Calculated properties

ordered Hf0.5Zr0.5NF (space group P-4m2, #115), +3% [110] uniaxial strain by GW (G0W0 from PBE) => calculated energy band gap 4.4 eV
LiAgB2H8 (space group P3m1) by DFT-PBEsol => calculated energy band gap 3.5 eV
rock-salt MgSe (space group Fm-3m), +1.5% uniaxial strain along [110] by HSE06@PBE => calculated energy band gap 2.5 eV [experiment: unstrained MgSe (zinc blende, F-43m): band gap 4.05 eV (300 K)]
CuKO2 (space group Cmcm, #63) by PBE+D3(BJ) => calculated energy band gap 1.0 eV